Computed values

At the vdW-DF-cx level, Bi(Nb) (next to 2 S and 4 Se) in NbSSe [Pm] (Bi doping level: 8.33%) shows a density of states within about 0.4 eV of the Fermi level of 0.553 states/eV per atom.
According to DFT (PBEsol), V(Nb)⁰ in TiNbC [P3m1] (27-atom host supercell) has a density of states within about 0.4 eV of the Fermi level of 0.827 states/eV per atom.
At the rSCAN level, Cd6SnSb [P4/mmm] shows a density of states within about 0.4 eV of the Fermi level of 0.401 states/eV per atom.
According to DFT (PBEsol), Mg3MnNi2 [Fd-3m] has a density of states within about 0.4 eV of the Fermi level of 0.572 states/eV per atom, a spin polarisation near the Fermi level of 7.18 % and a largest spin moment on one atom of 2.882 μB.
According to DFT (PBEsol), a neutral O interstitial in Ag9Ga2Sn [P-3] (36-atom cell) has a density of states within about 0.4 eV of the Fermi level of 0.298 states/eV per atom.
According to DFT (r2SCAN), NiAl3 [Pnma] has a density of states within about 0.4 eV of the Fermi level of 0.259 states/eV per atom.
At the AM05 level, N(i)⁰ in bct In (27-atom host supercell) shows a density of states within about 0.4 eV of the Fermi level of 0.449 states/eV per atom.
According to PW91, Ge substituting for Si in CsCl-type RuSi [Pm-3m] (1 in 16) has a density of states within about 0.4 eV of the Fermi level of 0.154 states/eV per atom.
According to optB88-vdW, ordered Sn0.375Si0.125Ge0.5 [P-43m] has a density of states within about 0.4 eV of the Fermi level of 0.074 states/eV per atom.
At the PW91 level, Sn(Sb) (site 4 of 5) in In2Ga4AsSb5 [Pm] (Sn doping level: 20%) shows a density of states within about 0.4 eV of the Fermi level of 0.158 states/eV per atom.
According to PBE+D4, Ca(Ba) in Ba3N [P63/mcm] (Ca doping level: 16.7%) has a density of states within about 0.4 eV of the Fermi level of 0.868 states/eV per atom.
According to DFT-LDA, Cu substituting for Fe in a sheet of FeCoO4 (1 in 6) has a density of states within about 0.4 eV of the Fermi level of 0.710 states/eV per atom, a spin polarisation near the Fermi level of -51.53 %, a net spin moment of the cell of 14.97 μB and a largest spin moment on one atom of 1.755 μB.